With PBEsol + defect scattering theory, we obtain for an added Al atom in Pt-Al compound PtAl [P213] (kick-out configuration on an Pt site) (remark: not checked against measurements; only the initial slope, as a whole at.% may add far less; may not be converged with the cell's size; a host atom left its site as it relaxed) a specific residual resistivity (dilute limit) of 66.3 μΩ cm per at.%.